Simulation summary

IrCu2Al4 (space group Cmmm)
functional: vdW-DF2
density of states within about 0.4 eV of the Fermi level: 0.213 states/eV per atom